First-principles data

Formula; Symmetry; Method; Remark; Magnetic moment per atom [μ_B/atom]
Mn2MoN; R-3m; PBEsol; not the ground state; 0.7